Ni21V2C6 [Fm-3m]
functional: GGA-PBE
lattice constant a: 10.34 Å

CdSiO3 [R32], on the lattice of ZnSiO3
functional: GGA-PBEsol
mh* (harmonic average over directions): 1.159 m_e

CsAu3Se2 [P-3m1], -0.75% biaxial strain in the (10-10) plane
functional: MACE-MPA-0+D3(BJ) (machine-learned potential)
remark: without LO-TO splitting
highest-frequency Γ mode without LO–TO splitting: 234 1/cm

Al2GaInN4 [I-4], +2.4% uniaxial strain along [100], other dimensions held
functional: GGA-PBEsol
calculated direct band gap: 2.172 eV

Lu2MgO4 [I4/mmm]
functional: revPBE+D3(BJ)
mh* (harmonic average over directions): 1.327 m_e

InScO3 [R32], +2% biaxial strain in the (0001) plane
functional: optB86b-vdW
mh* (harmonic average over directions): 1.532 m_e

Co2AgCu2 [C2/m], +2% uniaxial strain along [001]
functional: GGA-PBEsol
maximum first-shell Co–neighbour separation r_max: 2.932 Å
average Poisson strain: -0.809 %

NbTaLi2O6 [R3], at 6 GPa
functional: GGA-PBEsol
lattice constant a: 5.131 Å
unit cell dimension c: 13.67 Å
mass per unit volume: 6.133 g/cc
mean nearest-neighbour distance: 1.925 Å
distance from tantalum to the closest atom in its first coordination shell: 1.898 Å
maximum first-shell Ta–neighbour separation r_max: 2.079 Å

21R-SiC [R3m], +1.5% biaxial strain in the (11-20) plane
functional: GFN1-xTB (tight binding)
mh* (harmonic average over directions): 0.957 m_e
strain energy: 7.039 meV per atom
direction-averaged in-plane stress σip (positive for tension): 6.552 GPa
experiment: unstrained SiC (4H, P63mc): hole mass = 1 m_e (density-of-states)

Mn3Co3Fe2 [R-3m]
functional: SevenNet-0 (machine-learned potential)
remark: without LO-TO splitting
highest-frequency Γ mode without LO–TO splitting: 229 1/cm

Al2InAs3 [P3m1]
functional: DFT-LDA
B0: 69 GPa

GaIn2PAs2 [Immm], at 4 GPa
functional: GGA-PBEsol
maximum first-shell In–neighbour separation r_max: 2.816 Å
volume strain εV: -4.505 %